First-principles data

r²SCAN ΔSCF gives a substitutional Ge impurity at the Al site next to an interstitial H atom (Ge_Al–Hᵢ) in sapphire (Al₂O₃) (charge -2, atom: Al with 1 H at 1.72 Å and 6 O at 1.90 to 2.05 Å, 1.7 Å from the defect) (remark: such values missed their lab check, which had only other elements) a core-level Al 2p binding-energy shift (relative to the perfect crystal) of -0.66 eV, an initial-state part of the Al 2p shift (relative to the perfect crystal) of -0.39 eV and a final-state (screening) part of the Al 2p shift (relative to the perfect crystal) of -0.27 eV.

rev-vdW-DF2 + harmonic transition-state theory gives diffusion of C toward the bulk at the Al/Ni-terminated NiAl(110) surface (C at 1.4 at./nm², from its strongest binding site on the surface to its strongest within 2.15 Å below it) (remark: not checked against measurements) a log10 of the rate constant in s⁻¹ (200 °C) of 3.3, a log10 of the rate constant in s⁻¹ (300 °C) of 5.0 and a log10 of the rate constant in s⁻¹ (400 °C) of 6.2.

r²SCAN+rVV10 gives wurtzite Al0.75Sc0.25N with Zr on 18.8% of the cation sites and compensating vacancies on 6.25% of the cation sites (stress-free, one quasi-random Al24Sc12Zr9N48 cell) an effective coordination number of Al of 3.9, a mean bond length of Al of 1.918 Å, an effective coordination number of Zr of 4.5, a mean bond length of Zr of 2.110 Å, an effective coordination number of Sc of 4.3 and a mean bond length of Sc of 2.110 Å.

r²SCAN gives O interstitial in amorphous In₂O₃ (site optimized at q = 0 to a peroxide unit, with In neighbors 2.23, 2.31 and 2.49 Å from one O and 2.16 and 2.43 Å from the other) (remark: a learned potential made the glass; not checked against measurements, and a related check on crystals missed; the RPA puts such levels lower in energy; one site in one model) a transition level below conduction band (0/-2) of 0.25 eV.

harmonic transition-state theory on rev-vdW-DF2 predicts that the reaction CH3C(CH2)C(CH3)CH2O* → dmbd* + O* on Ru(10-15) (dmbd: 2,3-dimethylbutadiene) (remark: this method missed its lab check on barriers) has a log10 of the forward rate constant in s⁻¹ (200 °C) of 5.3, a log10 of the forward rate constant in s⁻¹ (300 °C) of 6.7, a log10 of the forward rate constant in s⁻¹ (400 °C) of 7.7 and a log10 of the backward rate constant in s⁻¹ (300 °C, per site at unit coverages) of -5.2.

ωB97M-V without VV10//ωB97X-D3(BJ) gives gaseous AlHMeCl (name: chlorohydrido(methyl)aluminium) a dipole moment of 1.83 D.

r²SCAN-D4//ωB97X-D3(BJ) gives GeH₃(SH) → GeH₂(SH) + H (gas phase) (remark: not checked against measurements) a bond dissociation energy at 0 K of 3.29 eV.

a collision-limit estimate on r²SCAN-D4//PBE0-D3(BJ) predicts that the gas-phase reaction Zn(nBu)Cl → ZnCl + nBu (remark: not checked against measurements) has a log10 of an upper bound on the high-pressure rate constant in s⁻¹ (200 °C) of -11.3, a log10 of an upper bound on the high-pressure rate constant in s⁻¹ (300 °C) of -6.1 and a log10 of an upper bound on the high-pressure rate constant in s⁻¹ (400 °C) of -2.4.

HSE06 gives a substitutional B impurity at the Si site next to a substitutional Mg impurity at the Si site (B_Si–Mg_Si) in alpha-quartz SiO₂ (P3₂21) (charge -2, spin 1/2, about C1 symmetry, nucleus: B with 4 O at 1.44 to 1.47 Å, part of the defect, 1.47 Å from the atom with the most spin) (remark: in a test radical the isotropic part was over 25% off the all-electron value) an isotropic ¹¹B hyperfine coupling a of -20.8 MHz and an axial ¹¹B hyperfine coupling b (A∥ = a + 2b) of 4.03 MHz.

r²SCAN+rVV10 predicts that ZrO₂:Ti (Pca2₁, Ti on 6.25% of cation sites) (coherent with the (111) plane of the polar phase at -3% biaxial strain, in its own most stable orientation, one SQS supercell (Zr₃₀Ti₂O₆₄)) (remark: not checked against measurements) has a shortest edge of the pseudocubic cell of 4.996 Å, a middle edge of the pseudocubic cell of 5.008 Å and a longest edge of the pseudocubic cell of 5.190 Å.

PBE0-D3(BJ)//ωB97X-D3(BJ) gives the gas-phase dissociative electron attachment e⁻ + Hf(NCO) → Hf + NCO⁻ (remark: not checked against measurements; an atom's spin-orbit lowering may be too small) a thermochemical threshold energy at 0 K of 1.83 eV.

HSE06 gives interstitial H in a stack of orthorhombic Hf0.5Zr0.5O2 between W(001) electrodes with 6.0 more O per nm² (outer atomic plane of the electrode at interface 1, 7.5·10¹³ per square centimeter) (remark: one site in one model; not checked against measurements) a formation energy at the electrode's Fermi level (against H2 molecules) of -0.32 eV.

optB88-vdW//r²SCAN+rVV10 predicts that the reaction Ru(tmm)(CO)3 → Ru(tmm)(CO)2* + CO (Ru(tmm)(CO)3 = tricarbonyl(trimethylenemethane)ruthenium) at a full inhibitor layer of ethanol (bound by EtOH + OH* → C2H5O* + H2O; 4.7 per nm²), less one molecule per cell, on amorphous Ta₂O₅ with 4.7 OH per 100 Å² of surface (slab cell with a surface area of 1.27 nm²) (remark: not checked against measurements; a higher saddle may lie on the way; from a constrained structure, not a true saddle; one patch of a glass that a learned potential made; the constraint may raise the top; the slab has a lower form) has a transition-state energy (relative to the separated reactants) of 2.63 eV, an activation barrier (from the adsorbed state) of 3.43 eV and a shift of the transition-state energy by the inhibitor (inhibited less uninhibited surface, each at its best site) of 2.09 eV.

LAK on r²SCAN geometries predicts that an O atom (bonded to 4 In; 1.73 Å from the defect) at interstitial H (charge -1; as a hydroxyl; nearest metals In at 2.3 Å, Zn at 2.3 Å, In at 2.4 Å, In at 2.5 Å and In at 2.9 Å) in amorphous In-Zn oxide (In:Zn = 2:1) (remark: such values missed their lab check; a learned potential made the glass; it may ionize in a larger cell; metals trap two of the electrons, and in HSE06 such forms are almost never as stable as charge +1; includes a lasting rearrangement of the glass) has a quadrupole coupling C_Q of ¹⁷O of -1.79 MHz.

transition-state theory on optB88-vdW//r²SCAN+rVV10 gives the reaction MoCl5 → MoCl4* + Cl* at a full inhibitor layer of acetic acid (bound by AcOH → C2H3O2* + ½ H2; 6.8 per nm²) on pristine Co(0001) (1.47 nm² supercell, gas pressure 10 Pa) (remark: not checked against measurements; each molecule is taken to wait as the bound ion; from a constrained structure, not a true saddle; the adsorbed precursor is ionized, so this holds only at about one per cell; the inhibitors move aside, over an unknown barrier; with estimated vibrations) a Arrhenius activation energy of the reaction from the adsorbed state (400 °C) of 1.83 eV, a log10 of the rate constant of the reaction from the adsorbed state in s⁻¹ (400 °C) of -1.6 and a log10 of the forward rate per site in s⁻¹, ignoring the reverse reaction (400 °C) of -4.0.

r²SCAN+rVV10 predicts that clean TiN(100) with adsorbed BH₃ (non-dissociative adsorption, θ = 0.86 nm⁻²) has a net Bader charge on the adsorbate of 0.02 e and a work function change on adsorption of 0.36 eV.

r²SCAN+rVV10//rev-vdW-DF2 predicts that atomic O adsorbed on Mo(110) precovered with 1.7 C6H6 per nm² (1.75 nm² cell) (remark: the same calculation in rev-vdW-DF2 missed its lab check on clean surfaces) has a formation energy (against H2O(g) and H2(g)) of -1.97 eV.

B2GP-PLYP-D3(BJ)//ωB97X-D3(BJ) predicts that the gas-phase dissociation SiMe3(NH2) → SiMe3 + NH2 (remark: not checked against measurements) has a bond dissociation energy at 0 K of 4.58 eV.

PBEsol on r²SCAN geometries gives Al on Ga's site at the extrinsic stacking fault on (0001) in GaN (P63mc) (charge 0) (remark: not checked against measurements) a segregation energy (on the site nearest the fault plane, negative if bound) of 0.016 eV and a segregation energy (on the lowest site near the fault, negative if bound) of 0.001 eV.

HSE06 on r²SCAN geometries gives a Ga atom (bonded to 4 O at 1.83 to 1.89 Å) (the higher in coupling of 2 such) in amorphous Ga-Zn oxide (Ga:Zn = 1:5) (defect-free, quenched sample 2) (remark: such values missed their lab check; a learned potential made the glass) a quadrupole coupling C_Q of ⁷¹Ga of 21.8 MHz.

HSE06 on r²SCAN geometries predicts that a Zn atom (bonded to 4 O at 1.95 to 2.05 Å) in amorphous ternary oxide containing indium and zinc in a mole ratio of 1 to 1 (quenched, defect-free, sample ID 2) (remark: such values missed their lab check; a learned potential made the glass) has a quadrupole coupling C_Q of ⁶⁷Zn of 26.8 MHz.

HSE06 (partly with r²SCAN force constants) + T-matrix and Boltzmann transport gives W on a lattice site (W_C) in C (Fd-3m) (q = +1, S = 1/2, n_def = 1 × 10²⁰ cm⁻³, T = 300 K, RTA solution, no scattering by free electrons or holes) (remark: the same calculation in r2SCAN missed its lab check on dopants that give free carriers; leaves out scattering by the defect's spin or reorientation; rough, as its electronic state depends on the k-points; the force constants are rough) a phonon frequency (below which 50% of the heat is carried) of 13 THz and a phonon mean free path (below which 50% of the heat is carried) of 89 nm.

scalar-relativistic r²SCAN predicts that an isolated system of one neutral sodium atom and one neutral technetium atom (state: lowest found, ratio: interaction energy / unscreened nuclear repulsion energy) (remark: not checked against measurements; r2SCAN's free Tc atom has a configuration that isn't the lowest in CCSD(T)) has a screening function (0.8 Å apart) of 0.0225, a screening function (0.9 Å apart) of 0.0166, a screening function (1 Å apart) of 0.0122, a screening function (1.1 Å apart) of 0.00894, a screening function (1.2 Å apart) of 0.00651 and a screening function (1.3 Å apart) of 0.00467.

r²SCAN+rVV10 gives the reaction 1/2 F2(g) → F(surface) on initially bare CoSi2(111), ending in a Si-Co-Si trilayer, after adsorbing 24.6 F per nm² (A = 1.10 nm² per surface cell) (remark: not checked against measurements; a rebuilt layer, which a real surface needn't reach) a mean reaction energy (from zero up to this coverage) of -4.08 eV and a mean reaction energy (from 16.4 per nm² up to this coverage) of -3.87 eV.

LAK on r²SCAN geometries predicts that a Zn atom (bonded to 4 O at 1.92 to 2.03 Å) in amorphous In-Ga-Zn oxide (In:Ga:Zn = 5:1:6) (defect-free, quenched sample 2) (remark: such values missed their lab check; a learned potential made the glass) has a quadrupole coupling C_Q of ⁶⁷Zn of 27.5 MHz.

harmonic transition-state theory on rev-vdW-DF2 predicts that SiClCH₂CHCH₂(ads) → SiCH₂CHCH₂(ads) + Cl(ads) on NiSi(111) with mixed Ni/Si termination (remark: this method missed its lab check on barriers; a pose that displaces a surface atom is lower) has a log10 of the backward rate constant in s⁻¹ (300 °C, per site at unit coverages) of 8.6.

scalar-relativistic LDA gives an isolated system of one neutral phosphorus atom and one neutral strontium atom (collision: head-on, energy: CM frame, electronic state: lowest found) (remark: not checked against measurements) a distance of closest approach (at 1 eV) of 1.919 Å, a distance of closest approach (at 3 eV) of 1.802 Å, a distance of closest approach (at 10 eV) of 1.576 Å, a distance of closest approach (at 30 eV) of 1.319 Å, a distance of closest approach (at 100 eV) of 1.037 Å and a distance of closest approach (at 300 eV) of 0.763 Å.

HSE06-D3(BJ)//r²SCAN+rVV10 gives the reaction tBuCOOH → O2CtBu* + H* (by O-H scission; tBuCOOH = pivalic acid) on amorphous HfO2 with 6.7 OH per nm² (1.19 nm² cell) (remark: r2SCAN+rVV10 missed its lab check on barriers; a lower path may exist; an unconfirmed saddle; one patch of a glass that a learned potential made; other bonds change too) an activation barrier (from the adsorbed state) of 0.16 eV and a transition-state energy (relative to the separated reactants) of -1.46 eV.

r²SCAN predicts that the Sn–vacancy pair (Sn_Si–V_Si) in Si (total magnetic moment 1 μB for q = -1 and 0 μB for q = -2) (remark: it has rearranged away from the named sites; one charge would lose its carrier to a band) has a mass-weighted displacement ΔQ between the charge states (-1/-2) of 0.56 amu^½ Å and a largest displacement of an atom between the charge states (-1/-2) of 0.03 Å.

scalar-relativistic r²SCAN predicts that an isolated pair of neutral K and Sb atoms (lowest electronic state found, head-on collision, by centre-of-mass energy) (remark: not checked against measurements) has a distance of closest approach (at 1000 eV) of 0.601 Å and a distance of closest approach (at 3000 eV) of 0.4071 Å.

ωB97M-V//ωB97X-D3(BJ) predicts that gaseous Rh(acac)2 (name: bis(acetylacetonato)rhodium) (remark: not checked against measurements; a ground state's spin is unsure) has an adiabatic ionization energy of 7.52 eV.

rev-vdW-DF2 predicts that O in place of one Nb atom 0.7 Å below the Si-terminated NbSi2(10-12) surface (O relaxes off the site) (remark: a host atom moved far off its site; metastable, as the impurity lies lower away from the site) has a height of O above the clean surface's top atoms of -1.32 Å, a displacement of O from the lattice site of 1.39 Å, a distance from O to the nearest Si of 1.76 Å, a Bader charge of O of -1.63 e and a largest displacement of a host atom of 1.24 Å.